hydroxylated α-cristobalite SiO2(101) (single silanols, 4.9 OH/nm²), band of the O-H stretch of hydrogen-bonded OH bonded to Si (the lower in wavenumber of 2 such; one mode per cell) at the reacting site after the step O-H* + Hf(MeCp)2Me(OMe) → O-Hf(MeCp)2(OMe)* + CH4, supercell cross-section 1.6 nm²
functional: rev-vdW-DF2
remark: not checked against measurements; the product may have lower forms
infrared intensity (per cell, field normal to the surface): 64 km/mol

(NH2 + H)/Si(100)-(2×1) with one pair on every dimer and all pairs oriented alike along the row, band of the symmetric N-H stretch of NH2 bonded to Si (3 modes per cell) at the reacting site before the step N-H* + SiMe3(NMe2) → N-SiMe3* + HNMe2, supercell cross-section 1.2 nm²
functional: PBEsol
remark: not checked against measurements; rough, from few k-points
infrared intensity (per cell, summed over both in-plane directions): 23 km/mol